DFT results

hafnium zirconate [Pc, monoclinic], complex formed by a substitutional carbon impurity at the oxygen site and a substitutional magnesium impurity at the hafnium site, polar orthorhombic phase, Hf and Zr in alternate (001) planes, charge +1, spin 1/2, on the O site with 2 Hf and 1 Zr at a mean 2.11 Å, about C1 symmetry, nucleus: Mg with 6 O at 1.95 to 2.31 Å and 1 C at 2.23 Å, part of the defect, 2.23 Å from the atom with the most spin by DD-PBE0 on HSE06 geometries (remark: this charge is never the stable one; the isotropic part lacks core polarization) => A_iso(²⁵Mg) 1.06 MHz, axial component b of the ²⁵Mg hyperfine tensor (A_∥ = A_iso + 2b) -0.61 MHz
magnesium monoxide, substitutional chromium impurity at the magnesium site, charge 0, spin 2, about D4h symmetry, nucleus: Mg with 6 O at 2.05 to 2.11 Å, 4.23 Å from the atom with the most spin, mean of 4 alike by PBEsol on HSE06 geometries (remark: the isotropic part lacks core polarization) => A_iso(²⁵Mg) -0.80 MHz, axial component b of the ²⁵Mg hyperfine tensor (A_∥ = A_iso + 2b) -0.09 MHz